First-principles data

AgAu<sub>3</sub> in P6<sub>3</sub>/mmc was studied in DFT-r2SCAN, where its silver 4d density of states at the Fermi energy per eV per silver atom equals 0.040 and its gold 5d density of states at the Fermi energy per eV per gold atom equals 0.086.